formula & theory & remark & formation energy relative to CH$_{4}$(g), SiH$_{4}$(g), HCl(g) and H$_{2}$(g) [eV] \\
\hline
SiClCH3 adsorbed on Si-terminated tetragonal MoSi2(112) & optB88-vdW//rev-vdW-DF2 & the same calculation in rev-vdW-DF2 missed its lab check & -1.36 \\